Computed values

Crystal, Symmetry, Case, Theory, Total spin magnetic moment of the cell [Bohr magnetons], max. atomic spin moment ms [Bohr magnetons]
YCuS2 (yttrium copper sulfide), #14, "neutral H at an interstitial site, 32 atoms per supercell", DFT (LDA), 0.976, 0.162